Compound, Case, Method, Remark, Log10 of an upper bound on the high-pressure rate constant in s⁻¹ (200 °C), Log10 of an upper bound on the high-pressure rate constant in s⁻¹ (300 °C), Log10 of an upper bound on the high-pressure rate constant in s⁻¹ (400 °C)
the gas-phase reaction Cu(acac)(PF3) → Cu(acac) + PF3, acac: acetylacetonato, a collision-limit estimate on ωB97M-V//PBE0-D3(BJ), not checked against measurements, 3.5, 6.0, 7.8
gas-phase reaction Ga(OH)2 → Ga(OH) + OH, -, a collision-limit estimate on ωB97M(2)//PBE0-D3(BJ), not checked against measurements, -6.2, -2.2, 0.7
the gas-phase reaction Sn(iBu)4 → Sn(iBu)3 + iBu, -, a collision-limit estimate on ωB97M-V//PBE0-D3(BJ), not checked against measurements, -10.4, -4.9, -1.0
gas-phase reaction [La(NMe2)3]2 → 2 La(NMe2)3, -, a collision-limit estimate on ωB97M(2)//PBE0-D3(BJ), not checked against measurements, -3.4, 0.6, 3.4
the gas-phase reaction AlH2Et → AlHEt + H, -, a collision-limit estimate on PBE0-D3(BJ), not checked against measurements, -20.1, -13.7, -9.2
gas-phase reaction NbCl4(OMe) → NbCl4 + OMe, -, a collision-limit estimate on r²SCAN-D4//PBE0-D3(BJ), not checked against measurements, -16.5, -10.3, -6.0
the gas-phase reaction ScEtCl2 → ScCl2 + Et, -, a collision-limit estimate on ωB97M(2)//PBE0-D3(BJ), not checked against measurements, -11.7, -6.3, -2.6
the gas-phase reaction Te(OH)2 → Te(OH) + OH, -, a collision-limit estimate on ωB97M-V//PBE0-D3(BJ), not checked against measurements, -13.3, -7.9, -4.1
gas-phase reaction TaCl4I → TaCl4 + I, -, a collision-limit estimate on ωB97M-V//PBE0-D3(BJ), "not checked against measurements; unsure, as CCSD(T) disagrees", -3.0, 0.4, 2.8
the gas-phase reaction Ga(dmae)3 → Ga(dmae)2 + dmae, dmae: 2-dimethylaminoethoxo, a collision-limit estimate on ωB97M-V//PBE0-D3(BJ), not checked against measurements, -23.7, -15.8, -10.3
gas-phase reaction ZrEt(NMe2)3 → Zr(NMe2)3 + Et, -, a collision-limit estimate on CCSD(T)//PBE0-D3(BJ), not checked against measurements, -12.1, -6.6, -2.8
gas-phase reaction MgCpI → MgCp + I, -, a collision-limit estimate on r²SCAN-D4//PBE0-D3(BJ), not checked against measurements, -20.8, -14.3, -9.7